{"formula": "ordered LiAlTe1.5Se0.5", "sg": "C2", "case": "carriers: holes", "xc": "PBEsol, with HSE06's band energies", "hole mobility from full matrix elements, along the best axis [cm²/(V s)]": 130, "weighted hole mobility, the mobility times the density-of-states mass to the power 3/2 [cm²/(V s)]": 44, "momentum relaxation time of holes [fs]": 30, "size of the Seebeck coefficient with 10¹⁸ holes per cm³, by that model [μV/K]": 400, "acoustic phonons' share of the holes' resistance, to the nearest 5% [%]": 5, "holes' density-of-states mass on HSE06's bands [mₑ]": 0.70}
{"formula": "CsCl-type KH", "sg": "Pm-3m", "case": "carriers: holes", "xc": "PBEsol, with HSE06's band energies", "hole mobility from full matrix elements, along the best axis [cm²/(V s)]": 220, "weighted hole mobility, the mobility times the density-of-states mass to the power 3/2 [cm²/(V s)]": 77, "momentum relaxation time of holes [fs]": 65, "acoustic phonons' share of the holes' resistance [%]": 10, "holes' density-of-states mass on HSE06's bands [mₑ]": 0.50}
{"formula": "BeO", "sg": "Pbam", "case": "carriers: holes", "xc": "PBEsol, with HSE06's band energies", "hole mobility from full matrix elements, along the best axis [cm²/(V s)]": 250, "weighted hole mobility, the mobility times the density-of-states mass to the power 3/2 [cm²/(V s)]": 280, "momentum relaxation time of holes [fs]": 91, "acoustic phonons' share of the holes' resistance, to the nearest 5% [%]": 10, "holes' density-of-states mass on HSE06's bands [mₑ]": 1.79}
{"formula": "sodium lithium hydride NaLi2H3", "sg": "Immm", "case": "carriers: holes", "xc": "PBEsol, with HSE06's band energies", "hole mobility from full matrix elements, along the best axis [cm²/(V s)]": 140, "weighted hole mobility, the mobility times the density-of-states mass to the power 3/2 [cm²/(V s)]": 110, "momentum relaxation time of holes [fs]": 23, "acoustic phonons' share of the holes' resistance, to the nearest 5% [%]": 20, "holes' density-of-states mass on HSE06's bands [mₑ]": 1.39}
{"formula": "NaScS2", "sg": "R-3m", "case": "carriers: holes", "xc": "PBEsol, with HSE06's band energies", "hole mobility from full matrix elements, along the best axis [cm²/(V s)]": 48, "hole mobility in the basal plane, where the crystal is tetragonal, trigonal or hexagonal [cm²/(V s)]": 48, "hole mobility along c, where the crystal is tetragonal, trigonal or hexagonal [cm²/(V s)]": 8, "weighted hole mobility, the mobility times the density-of-states mass to the power 3/2 [cm²/(V s)]": 34, "momentum relaxation time of holes [fs]": 16, "size of the Seebeck coefficient with 10¹⁸ holes per cm³, by that model [μV/K]": 460}
{"formula": "B3 BeS", "case": "carriers: holes", "xc": "PBEsol, with HSE06's band energies", "hole mobility from full matrix elements, along the best axis [cm²/(V s)]": 140, "weighted hole mobility, the mobility times the density-of-states mass to the power 3/2 [cm²/(V s)]": 230, "momentum relaxation time of holes [fs]": 63, "acoustic phonons' share of the holes' resistance [%]": 25, "holes' density-of-states mass on HSE06's bands [mₑ]": 1.37}
{"formula": "Nowotny–Juza LiZnP", "case": "carriers: holes", "xc": "PBEsol, with HSE06's band energies", "hole mobility from full matrix elements, along the best axis [cm²/(V s)]": 160, "weighted hole mobility, the mobility times the density-of-states mass to the power 3/2 [cm²/(V s)]": 150, "momentum relaxation time of holes [fs]": 39, "acoustic phonons' share of the holes' resistance [%]": 20, "holes' density-of-states mass on HSE06's bands [mₑ]": 0.95}
{"formula": "ordered WBSe2.5S0.5", "sg": "P3m1", "case": "carriers: holes", "xc": "PBEsol, with HSE06's band energies", "hole mobility from full matrix elements, along the best axis [cm²/(V s)]": 930, "hole mobility in the basal plane [cm²/(V s)]": 930, "hole mobility along c, where the crystal is tetragonal, trigonal or hexagonal [cm²/(V s)]": 0, "weighted hole mobility, the mobility times the density-of-states mass to the power 3/2 [cm²/(V s)]": 490, "momentum relaxation time of holes [fs]": 210, "size of the Seebeck coefficient with 10¹⁸ holes per cm³, by that model [μV/K]": 410}
{"formula": "WB2Se2S2", "sg": "P3m1", "case": "carriers: holes", "xc": "PBEsol, with HSE06's band energies", "hole mobility from full matrix elements, along the best axis [cm²/(V s)]": 910, "hole mobility in the basal plane [cm²/(V s)]": 910, "hole mobility along c, where the crystal is tetragonal, trigonal or hexagonal [cm²/(V s)]": 22, "weighted hole mobility, the mobility times the density-of-states mass to the power 3/2 [cm²/(V s)]": 650, "momentum relaxation time of holes [fs]": 240, "size of the Seebeck coefficient with 10¹⁸ holes per cm³, by that model [μV/K]": 440}
{"formula": "BN", "sg": "F-43m", "case": "carriers: holes", "xc": "PBEsol, with HSE06's band energies", "hole mobility from full matrix elements, along the best axis [cm²/(V s)]": 390, "weighted hole mobility, the mobility times the density-of-states mass to the power 3/2 [cm²/(V s)]": 930, "momentum relaxation time of holes [fs]": 170, "size of the Seebeck coefficient with 10¹⁸ holes per cm³, by that model [μV/K]": 560, "acoustic phonons' share of the holes' resistance, to the nearest 5% [%]": 75, "holes' density-of-states mass on HSE06's bands [mₑ]": 1.79}
{"formula": "CsCl-type CsH", "sg": "Pm-3m", "case": "carriers: holes", "xc": "PBEsol, with HSE06's band energies", "hole mobility from full matrix elements, along the best axis [cm²/(V s)]": 110, "weighted hole mobility, the mobility times the density-of-states mass to the power 3/2 [cm²/(V s)]": 41, "momentum relaxation time of holes [fs]": 34, "acoustic phonons' share of the holes' resistance [%]": 5, "holes' density-of-states mass on HSE06's bands [mₑ]": 0.52}